Simulation summary

amorphous Ga-Zn oxide (Ga:Zn = 5:1), O atom (bonded to 3 Ga; 3.52 Å from the defect) at an O vacancy holding one H (charge -1; as H on metal; the missing O was bonded to 2 Ga and 2 Zn; nearest metals Zn at 1.6 Å, Ga at 1.8 Å, Ga at 2.1 Å, Zn at 2.2 Å and Ga at 3.2 Å) by DFT (r2SCAN) (remark: such values missed their lab check; a learned potential made the glass; metals trap two of the electrons) → ¹⁷O NMR quadrupolar coupling parameter C_Q 5.60 MHz, EFG asymmetry parameter η 0.62
a-In–Ga–Zn–O with cation ratio In:Ga:Zn = 2:3:1, O atom (bonded to 1 In and 2 Ga; 3.32 Å from the defect) at an O vacancy holding two H (charge 0; as two H on metals; the missing O was bonded to 1 In and 2 Ga; nearest metals Ga at 1.8 Å, In at 2.2 Å, Ga at 2.4 Å, Ga at 3.4 Å and Ga at 3.8 Å) by LAK on r2SCAN geometries (remark: such values missed their lab check; a learned potential made the glass) → ¹⁷O NMR quadrupolar coupling parameter C_Q 2.65 MHz
a-In–Ga–Zn–O with cation ratio In:Ga:Zn = 1:4:1, O atom (bonded to 2 Ga and 1 Zn; 3.44 Å from the defect) at interstitial H (charge +1; as a hydroxyl; nearest metals Ga at 2.3 Å, Zn at 2.3 Å, Ga at 2.4 Å, Ga at 2.5 Å and In at 2.8 Å) by HSE06 on r2SCAN geometries (remark: such values missed their lab check; a learned potential made the glass) → ¹⁷O NMR quadrupolar coupling parameter C_Q 6.37 MHz